Simulation summary

formula & symmetry & functional & remark & relative area of the {0001} form in the equilibrium morphology [%] \\
\hline
Ti3GeN2 & P63/mmc & r²SCAN & - & 2.6 \\
Zr6MnTe2 & P-62m & r²SCAN & - & 3.1 \\
Nb3GaC2 & P63/mmc & r²SCAN & - & 15.7 \\
Sr4Ca3Al5 & P63/mmc & r²SCAN+rVV10 & with most of the surface rearranged & 4.9 \\
beta-Nb2C & - & r²SCAN & - & 3.4 \\
Ti3GaC2 MAX phase & - & r²SCAN & - & 20.6 \\
KDyS2 & P63/mmc & r²SCAN & - & 20 \\
Nb3S4 & P63/m & r²SCAN & - & 0.0 \\
V3AlC2 & P63/mmc & r²SCAN & - & 20.7 \\
NaLa2Se3 & P-3m1 & r²SCAN+rVV10 & - & 14.3 \\
KPr2Te3 & P-3m1 & r²SCAN+rVV10 & - & 8.3 \\
CaPt3Cu2 & P6/mmm & r²SCAN & - & 2.5 \\
Zr3AlC2 MAX phase & P63/mmc & r²SCAN & - & 19.2 \\
corundum-type Mg4Ta2O9 & P-3c1 & r²SCAN & - & 15.8 \\
Pt3B & P6322 & r²SCAN & - & 5.6 \\
AlB2 & P6/mmm & r²SCAN & - & 23 \\
Sc4AlN3 & P63/mmc & r²SCAN & - & 13.5 \\
LiEuCu2As2 & P-3m1 & r²SCAN & - & 16 \\
ordered Mg0.9375Zn0.0625 & P-6m2 & r²SCAN & - & 22.1 \\
Sc2ZrN3 & P-3m1 & r²SCAN & - & 0.0 \\
Cs2RbAs2Cl9 & P-3m1 & r²SCAN+rVV10 & - & 32.8 \\
Ti3AlC2 MAX phase & - & r²SCAN & - & 23.3 \\
Sc4In2O9 & P-3c1 & r²SCAN & - & 8 \\
Y3SnN2 & P63/mmc & r²SCAN & - & 2 \\
Mg7Ga & P-6m2 & r²SCAN & - & 25.2 \\
beta-V2N & P-31m & r²SCAN & - & 2.1 \\
TbPt2Sn & P63/mmc & r²SCAN & - & 0.3 \\
HfNbGaC & P-3m1 & r²SCAN & - & 12.2 \\
LiCePd2As2 & P-3m1 & r²SCAN & - & 9.2 \\
SrPd3Cu2 & P6/mmm & r²SCAN & - & 4.2 \\